MS0 predicts that MgZrRhGa (space group F-43m) has a volume per atom of 16.9 Å^3/atom.

MACE-MPA-0 (machine-learned potential) predicts that monoclinic MgHg3STe3 (space group Cm) has a volume per atom of 33.7 Å^3/atom.